| crystal | theory | remark | result |
|---|---|---|---|
| cubic GaN(110) with a hexagonal Tm(0001) overlayer | r²SCAN+rVV10 | this method failed a lab check: work of separation | work of separation 3.37 J/m² |
| SiO₂(amorphous)/HfO₂(largely crystalline) with a layer of 50% La–50% Lu mixed oxide containing 10.9×10¹⁴ cations/cm² | r²SCAN with HSE06's opening | a learned potential made the glass; this method failed its lab check | calculated slab gap 4.886 eV |
| chalcopyrite AgAlTe₂(110) with an orthorhombic PtSi(011) overlayer | r²SCAN+rVV10 | this method failed a lab check: work of separation | work of separation 0.93 J/m² |
| Fm-3m ZrN(100) on Fm-3m Yb(111) | r²SCAN+rVV10 | - | work of separation 1.71 J/m²; shortest distance across 2.46 Å |
| TiAl(101) on Al2O3(0001) (corundum structure) | r²SCAN+rVV10 with HSE06 band edges | - | electron barrier 4.37 eV |
| largely disordered Mo₃Y/amorphous Al₂O₃ interface, with 4.5 interfacial O atoms per nm² | r²SCAN with HSE06 band edges | a learned potential made the glass; doubtful | hole barrier 4.742 eV |
| monoclinic TiS₃(001) with a rhombohedral Bi(011̄2) overlayer | r²SCAN+rVV10 | this method failed a lab check: work of separation | work of separation 0.40 J/m² |
| amorphous Y₀.₉Hf₀.₁O₁.₅₅/GaN heterojunction | dielectric-dependent PBE0 | a learned potential made the glass | calculated insulator gap 5.746 eV |
| stannite-type Cu₂CdSnTe₄(101) with a hexagonal CaP(101̄0) overlayer | r²SCAN+rVV10 | - | work of separation 1.26 J/m²; shortest distance across 2.50 Å; interface dipole -1.75 eV |
| amorphous Ge₂In₂O₇/GaN heterojunction | r2SCAN | a learned potential made the glass | insulator density 5.299 g/cm³; insulator's optical permittivity 3.501 |
| 2H delafossite AgAlO₂(101̄0)/tetragonal Ga₂AsP(100) [zincblende (110)] stack | r²SCAN+rVV10 with HSE06 band edges | - | valence offset (film less substrate) -2.13 eV; conduction offset (film less substrate) -1.01 eV |
| AuSb2 on Si(110) | r2SCAN | - | interface energy 0.83 J/m² |